DFT results

compound  case  functional  remark  binding energy (positive if bound) relative to interstitial F 6.4 Å into the amorphous SiO2 (Fermi level at the VBM of Si) [eV]  binding energy (positive if bound) relative to interstitial F 6.4 Å into the amorphous SiO2 (Fermi level at mid-gap of Si) [eV]
Si dangling bond (backed by three O) with added F near the interface of SiO2 on Si(001) (model 4)  depth in a-SiO$_2$ = 3.3 Å, relative to interface 1  HSE06 hybrid DFT  one site in one model; its depth differs with its charge; the site was built around H, so may be tight; a lower structure may be missing; not checked against measurements  4.00  4.00